{"formula": "CoFe7B4 (cobalt iron boride)", "sg": "Amm2, orthorhombic", "xc": "DFT (PBEsol)", "net spin moment [μ_B/atom]": 1.02}
{"formula": "Pt5Cu2Ni", "sg": "R-3m", "xc": "DFT (PBEsol)", "net spin moment [μ_B/atom]": 0.11}
{"formula": "Co2CuIn2", "sg": "I4/mmm", "case": "-2.4% uniaxial strain along [100]", "xc": "vdW-DF2", "net spin moment [μ_B/atom]": 0.55}
{"formula": "Ag2FeSnS4 (silver iron tin sulfide)", "sg": "Fmm2, orthorhombic", "case": "biaxially strained by +2% in the (001) plane", "xc": "r2SCAN meta-GGA", "net spin moment [μ_B/atom]": 0.00}
{"formula": "Ag2CoGeSe4", "sg": "Pmn21, orthorhombic", "xc": "HISS", "remark": "not the ground state", "net spin moment [μ_B/atom]": 0.38}
{"formula": "Cr-Pt-Al compound CrPt2Al", "sg": "P4/mmm, tetragonal", "case": "lattice fixed to that of CrPt2Ga", "xc": "DFT-LDA", "net spin moment [μ_B/atom]": 0.00}
{"formula": "NaReF6 (sodium rhenium fluoride)", "sg": "R-3m, rhombohedral", "xc": "r2SCAN meta-GGA", "net spin moment [μ_B/atom]": 0.25}
{"formula": "VSn4S4Se6", "sg": "P3m1, trigonal", "xc": "HSE06 hybrid DFT", "net spin moment [μ_B/atom]": 0.07}